{"compound": "SrPd2As3P", "space_group": "#44", "method": "DFT-r2SCAN", "DOS within ~0.4 eV of EF [states/eV per atom]": 0.275, "Hill-averaged shear modulus GH [GPa]": 21.92, "polycrystalline Young's modulus (Hill) [GPa]": 60.30, "Poisson's ratio (Hill)": 0.376, "polycrystalline P-wave velocity [km s⁻¹]": 4.301, "isotropic aggregate VS [km s⁻¹]": 1.919}
{"compound": "As14Be2Te19", "space_group": "#1", "system": "two widely spaced dopants", "method": "r2SCAN+D3(BJ)", "calculated E_LUMO − E_HOMO [eV]": 0.000}
{"compound": "Y3Pt2Au3", "space_group": "#157", "system": "Zr replacing Y (ZrY), 1 in every 9 substituted", "method": "DFT-HSE06", "DOS within ~0.4 eV of EF [states/eV per atom]": 0.471}
{"compound": "Sc3BiS6", "space_group": "P21/m", "method": "DFT-PBEsol", "isotropic aggregate VS [km s⁻¹]": 2.926, "Debye temperature (elastic) [K]": 357.0}
{"compound": "Sn4GeSe10", "space_group": "#12", "method": "rVV10", "ΔEf [eV per atom]": -0.2}
{"compound": "Pd4Au3In2", "space_group": "#12", "method": "WC", "DOS within ~0.2 eV of EF [states/eV per atom]": 0.325}
{"compound": "Be3CuSe2Te2", "space_group": "#5", "method": "DFT-r2SCAN", "reflectivity R(λ = 589 nm) [%]": 13.70, "RI at 589 nm": 2.101, "k (589 nm)": 0.350, "RI at 193 nm": 2.592, "k (193 nm)": 2.332}
{"compound": "Sc3Rh2In3 (10-10) surface", "space_group": "#189", "system": "19.2 Å slab", "method": "DFT (LDA)", "remark": "doubtful: it includes the strain energy of another functional's geometry", "specific surface energy [J/m2]": 1.7}
{"compound": "Ru3Ir2Cu2Al3", "space_group": "#2", "system": "neutral antisite Ru on the Ir sublattice (RuIr), 30-atom supercell, referenced to the pure elements", "method": "BEEF-vdW", "remark": "doubtful: it includes the strain energy of another functional's geometry", "defect formation energy [eV]": 0.6}
{"compound": "Y4AuAl3", "space_group": "P4/mmm", "system": "(110) surface, 12.6 Å film", "method": "r2SCAN+SOC", "DOS within ~0.2 eV of EF [states/eV per atom]": 0.559}
{"compound": "La2Pt6Zn", "space_group": "#164", "method": "r2SCAN+rVV10", "calculated E_gap [eV]": 0.0}
{"compound": "SrAuAg2 (11-20) surface", "space_group": "#160", "system": "9.3 Å slab", "method": "DFT-PBEsol", "specific surface energy [J/m2]": 0.8}
{"compound": "ZrTiPd", "space_group": "#107", "method": "EAM (force field)", "remark": "doubtful: it relaxed to a cell whose proportions differ from the given one's by over 8%", "Hill-averaged shear modulus GH [GPa]": 26.43, "polycrystalline Young's modulus (Hill) [GPa]": 74.64, "elastic stiffness coefficient c11 [GPa]": 147.6, "elastic stiffness coefficient c12 [GPa]": 140.9, "elastic stiffness coefficient c13 [GPa]": 137.3, "elastic stiffness coefficient c33 [GPa]": 148.1}
{"compound": "Ni6Ga8Al (0001) surface", "space_group": "#148", "system": "9.7 Å slab", "method": "DFT-HSE06", "remark": "doubtful", "DOS within ~0.2 eV of EF [states/eV per atom]": 0.277}
{"compound": "MgCdI4", "space_group": "#166", "system": "Cu replacing Cd (CuCd), 1 in every 4 substituted", "method": "DSH", "calculated E_LUMO − E_HOMO [eV]": 3.982, "net μ_spin per cell [μ_B]": 1, "maximum spin magnetic moment on a single atom [μ_B]": 0.792}
{"compound": "TiAlCoCu2", "space_group": "Cmcm", "method": "EAM (force field)", "V/N [Å^3/atom]": 14}
{"compound": "CdZrF6", "space_group": "#225", "system": "neutral vacant Zr site (VZr), 32-atom host supercell", "method": "r2SCAN+D3(BJ)", "net μ_spin per cell [μ_B]": 4, "maximum spin magnetic moment on a single atom [μ_B]": 0.474}
{"compound": "K2FeC4O4", "space_group": "#70", "system": "Re replacing Fe (ReFe), 1 in every 4 substituted", "method": "DFT-r2SCAN", "substitutional energy [eV]": 1.3}
{"compound": "Ni5Al", "space_group": "Pmmn", "system": "(001) surface, 9.9 Å film", "method": "HSEsol", "remark": "doubtful: it includes the strain energy of another functional's geometry", "specific surface energy [J/m2]": 2.3}
{"compound": "Ti2Te", "space_group": "C2/m", "system": "(001) surface, 9.4 Å film", "method": "v2-sregTM", "work function Φ [eV]": 3.8}
{"compound": "Cd4HgS4Se (010) surface", "space_group": "#8", "system": "4.2 Å slab", "method": "DFT-r2SCAN", "ionization potential [eV]": 6.1}
{"compound": "Y3NiIn3Sn2", "space_group": "P-62m", "system": "(10-10) surface, 19.5 Å film", "method": "SevenNet-0 (machine-learned potential)", "specific surface energy [J/m2]": 0.7}
{"compound": "Fe3Al5", "space_group": "#123", "method": "PET-OMat-S (machine-learned potential)", "ΔEf [eV per atom]": -0.4}
{"compound": "A-site-ordered perovskite Cu3AgV4O12", "method": "PET-MAD-S 1.6 (machine-learned potential)", "remark": "doubtful: the cell and its end members may not have kept one structure", "ΔE_mix vs. Im-3 CuVO3 and Im-3 AgVO3 [meV per atom]": -44.60}
{"compound": "CdZn4Se2Te3 (11-20) surface", "space_group": "#160", "system": "8.4 Å slab", "method": "PET-OMat-S (machine-learned potential)", "specific surface energy [J/m2]": 0.2}
{"compound": "Nb2GaC MAX phase", "space_group": "P63/mmc", "method": "optB88-vdW", "DOS within ~0.4 eV of EF [states/eV per atom]": 0.425}
{"compound": "In2PAs (11-20) surface", "space_group": "#187", "system": "9.7 Å slab", "method": "r2SCAN+rVV10", "work function Φ [eV]": 5.3}
{"compound": "Zn4S3Te", "space_group": "R3m", "system": "(11-20) surface, 9.8 Å film", "method": "DFT-PBEsol", "specific surface energy [J/m2]": 0.3}
{"compound": "Au3In4Sn2 (100) surface", "space_group": "#119", "system": "7.0 Å slab", "method": "DFT-r2SCAN", "mean nearest-neighbour (NN) spacing [Å]": 2.823, "shortest interatomic distance [Å]": 2.752}
{"compound": "CrNi3Te4", "space_group": "#215", "system": "neutral antisite Cr on the Te sublattice (CrTe), 32-atom supercell, referenced to the pure elements", "method": "DFT-r2SCAN", "remark": "doubtful: it includes the strain energy of another functional's geometry", "defect formation energy [eV]": 2.6}
{"compound": "Sc4Sb2PS", "space_group": "P2/m", "system": "neutral Sc vacancy (next to 2 P, 1 S and 3 Sb), 32-atom cell", "method": "DFT-r2SCAN", "mean outward relaxation of the nearest neighbours around the defect [Å]": -0.010, "largest displacement of a host atom [Å]": 0.150}
{"compound": "Ru3CuAl4", "space_group": "#47", "method": "DFT (LDA)", "DOS within ~0.4 eV of EF [states/eV per atom]": 0.333}